Computed values

According to r2SCAN+rVV10, the reaction HCl(g) → Cl* + H* (dissociative adsorption; Cl goes to the Ga adatom and H to the N rest atom) at an adatom and the nearest rest atom (bare Ga and bare N) on clean GaN(000-1) 2x2, Ga adatom model (in-plane supercell area 1.05 nm²) has a length of the new Cl-Ga bond in the product of 2.13 Å and a length of the new H-N bond in the product of 1.02 Å.
According to r2SCAN+rVV10, the ligand transfer O* + COCl2 → O-COCl* + Cl*, which hands Cl to a top Ga atom (originally bonded to 3 O) on clean β-Ga2O3(010) (1.37 nm² slab cell) (remark: the surface is metastable, as it has a lower form) has a length of the new Cl-Ga bond in the product of 2.16 Å and a length of the new C-O bond in the product of 1.28 Å.